Simulation summary

Formula & Symmetry & System & Method & Remark & Result \\
\hline
wurtzite ZnO(10$\bar{1}$0) bearing 11.9 F per nm² after fluorination & - & Cl atom (bonded to Si, and to Zn of the surface) of intact adsorbed SiMe3Cl, 0.75 nm⁻² coverage & HSE06 ΔSCF on r²SCAN+rVV10 geometries & not checked against measurements; the surface is metastable, as it has a lower form; at best metastable, as a reacted form is lower; a bond of the surface opens & core-level Cl 2p3/2 binding-energy shift (relative to Cl bonded to Si in gaseous SiMe3Cl) 1.49 eV \\
gas-phase protolysis Pt(CH3)2(cod) + HN(CH3)2 → Pt(N(CH3)2)(CH3)(cod) + CH4 & - & cod: 1,5-cyclooctadiene & r²SCAN-D4//ωB97X-D3(BJ) & the same calculation in ωB97M-V missed its lab check on activation energies & activation enthalpy at 298 K (from separated reactants, singlet path) 136.8 kJ/mol \\
hydroxylated monoclinic HfO$_{2}$(001) slab carrying 7.6 bridging OH groups per square nanometer & - & band of the Hf-O stretch of OH bonded to two Hf (mixed with the antisymmetric Hf-O stretch of O bonded to three Hf; bend of OH bonded to two Hf; one mode per cell) at the reacting site before the step O-H* + (O)2HfCl2* → (O)3HfCl* + HCl (earlier: HfCl4 binds at O-H and loses Cl as HCl, then the grafted group loses Cl as HCl to another O-H; one surface proton had also moved), 1.1 nm² per periodic cell & DFT-PBEsol & not checked against measurements; less sure, as it couples to atoms that were held & infrared intensity (per cell, field normal to the surface) 17 km/mol \\
a-In–Ga–Zn–O with cation ratio In:Ga:Zn = 2:1:3 & - & Zn atom (bonded to 4 O; 3.26 Å from the defect) at an O vacancy holding one H (charge -1; as H on metal; the missing O was bonded to 1 In and 2 Zn; nearest metals Zn at 1.2 Å, In at 1.8 Å, Zn at 2.0 Å, Zn at 3.2 Å and Zn at 3.3 Å) & LAK on r²SCAN geometries & such values missed their lab check; a learned potential made the glass; it may ionize in a larger cell; metals trap two of the electrons, and in HSE06 such forms are almost never as stable as charge +1 & quadrupole coupling C_Q of ⁶⁷Zn -29.5 MHz \\
SiHCl3 adsorbed on bare hexagonal La2O3(0001) & - & coverage 0.83 per nm², reacted: split into SiHCl2 (on La and O) and Cl (on La), 1 Si-Cl bond opened & r²SCAN+rVV10 & not checked against measurements; other products may be lower & reactive adsorption energy from the gas (negative if exothermic) -2.59 eV \\
fluorinated rutile SnO$_{2}$(110) surface with F coverage of 9.3 nm⁻² & - & reaction Sn* + 4 F* + 3 Ga(NMe2)3(g) → Sn vacancy + SnF(NMe2)3(g) + 3 GaF(NMe2)2(g) at a top Sn atom (originally bonded to 5 O and 1 F), 1.29 nm² slab cell & HSE06-D3(BJ)//r²SCAN+rVV10 & r2SCAN+rVV10 missed its lab check on which materials etch; sensitive to the slab's thickness & overall reaction energy per atom removed 5.00 eV \\
C & Fd-3m & Hf on C's site, charge -1, spin 1/2, about D2d symmetry, nucleus: C with 4 C at 1.54 to 1.57 Å, 2.96 Å from the atom with the most spin, mean of 8 alike & r²SCAN on HSE06 geometries & - & net spin on the atom (in its Voronoi cell) 0.009 electrons \\
α-cristobalite SiO$_{2}$(101) surface with 4.9 single silanol groups per nm² & - & band of the O-H stretch of hydrogen-bonded OH bonded to Si (one mode per cell) at the reacting site before the step O-HfCl3* + HCOOH → O-HfCl2(O2CH)* + HCl (earlier: HfCl4 binds at O-H and loses Cl as HCl), 1.6 nm² per periodic cell & r²SCAN+rVV10 & - & mean length of the stretching bonds 0.969 Å; Cartesian force constant between the bond's two atoms (along the bond) 45.3 eV/Å²; hydrogen-bond length from H to Cl 2.26 Å \\
reaction Cu(P(CH3)3)(Cp)* → Cu(Cp)* + P(CH3)3* on Cu(111) & - & - & harmonic transition-state theory on RPBE//rev-vdW-DF2 & the reactant is unbound in this method, so this means little & log10 of the forward rate constant in s⁻¹ (200 °C) 6.2; log10 of the forward rate constant in s⁻¹ (300 °C) 7.1; log10 of the forward rate constant in s⁻¹ (400 °C) 7.8 \\
reaction Ru(acac)2(CO)2(g) → Ru(s) + 3 C2H4(g) + 6 CO(g) + H2(g) & - & acac: acetylacetonate & optB88-vdW//rev-vdW-DF2 & this method missed its lab check, putting depositions too far uphill & electronic reaction energy 8.95 eV; reaction free energy with each gas at 1 bar (200 °C) 1.48 eV; reaction free energy with each gas at 1 bar (300 °C) 0.10 eV; reaction free energy with each gas at 1 bar (400 °C) -1.26 eV \\
dissociation of adsorbed CH$_{3}$C(O)CHC(CH$_{2}$)O into adsorbed CH$_{2}$C(O)CHC(CH$_{2}$)O and H on the Al/Ru-terminated RuAl(110) surface & - & - & RPBE//rev-vdW-DF2 & - & activation barrier from the adsorbed reactant 0.47 eV \\
pristine CoSi$_{2}$(111) terminated by a complete Si–Co–Si triple layer & - & O atom (in O3Ru; bonded to Ru, and to Si and Co of the surface) of reacted RuO4 (split into O3Ru (on Co and Si) and O (on Co and Si)), 0.91 nm⁻² coverage & PBEsol ΔSCF on r²SCAN+rVV10 geometries & not checked against measurements; other products may be lower & core-level O 1s binding-energy shift (relative to O bonded to Ru in gaseous RuO4, after adding the adsorbate-free surface's work function) -3.56 eV \\
Si replacing C near the SiO$_{2}$/4H-SiC interfaces on both polar faces (model 3) & - & 5.8 Å into 4H-SiC from interface 2 (C face, (000$\bar{1}$), 4H-SiC/SiO$_{2}$), site bonded to 4 Si & HISS & one site in one model; shallow levels aren't counted & stable charge with the Fermi level at the VBM of 4H-SiC 1 e; stable charge with the Fermi level at the CBM of 4H-SiC 0.00 e \\
a-In–Ga–Zn–O with cation ratio In:Ga:Zn = 3:1:1 & - & O atom (bonded to 3 In and 1 Zn at 2.00 to 2.28 Å), defect-free, melt-quenched sample 5 & DFT-r2SCAN & such values missed their lab check; a learned potential made the glass & quadrupole coupling C_Q of ¹⁷O -1.42 MHz; field-gradient asymmetry η 0.51 \\
AlN & - & complex of a carbon-on-nitrogen substitution and a magnesium-on-aluminum substitution, charge -1, spin 1/2, about C3v symmetry, nucleus: Al with 4 N at 1.86 to 1.91 Å, 4.92 Å from the atom with the most spin, mean of 3 alike & PBEsol on HSE06 geometries & - & quadrupole coupling eQVzz/h of ²⁷Al -1.82 MHz; net spin on the atom (in its Voronoi cell) 0.002 electrons \\
Al$_{2}$SiO$_{5}$/GaN(0001) interface with a nearby oxygen vacancy & - & 3.3 Å deep in amorphous Al$_{2}$SiO$_{5}$, from the Ga-face GaN(0001) interface (no. 1), at a site with bonds to 2 Al and 1 Si & HISS & one site in one model; includes a wider rearrangement of the stack; not converged with the cell's size; a lower structure may be missing; the same calculation in HSE06 missed its lab check & transition level above valence band of GaN (+2/0) 3.56 eV \\